Computed values

- TiSi2 (#63), O trapped at a vacancy of Si, the lowest of the inequivalent Si sites, O next to 1 Si and 2 Ti: PBEsol on rescaled r²SCAN geometries (remark: not checked against measurements) Eb of interstitial O to the vacancy (no ZPE, Eb > 0 for attraction) 1.16 eV, zero-point-corrected vacancy binding energy E_bind of interstitial O (ZPE from r2SCAN, positive when binding is favorable) 1.18 eV
- Ti at the Σ13 (431)[-111] symmetric tilt grain boundary in bcc Mo, one solute atom per 1.01 nm²: PBEsol (remark: the same calculation in r2SCAN missed its lab check) ΔE_seg for the most stable segregation site, bulk Mo substitutional reference (negative = attractive) -0.01 eV
- Si(110) surface with all other sites capped by H, band of the Si-Cl stretch of Cl bonded to Si (mixed with the motion of the slab's own bonds; one mode per cell) at the reacting site after the step SiH3Cl(g) → SiH3* + Cl* (at two bonded surface atoms (bare Si and bare Si)), 1.3 nm² cell: PBEsol (remark: the product may have lower forms) vibrational frequency in the harmonic approximation 484 cm⁻¹
- monoclinic ZrO2 (P21/c), F on O's site next to Si on Zr's site, in its lowest form at each charge: r²SCAN (remark: not checked against measurements) lowest principal value of the defect elastic dipole, q = -1, Fermi energy at the valence-band maximum (expansion positive) 4.2 eV, middle eigenvalue of the elastic dipole tensor, charge state -1, EF at the valence band maximum (positive for lattice expansion) 9.1 eV, most positive principal value of the elastic dipole tensor for charge state -1, Fermi level pinned at the VBM (positive for an expansive defect) 13.3 eV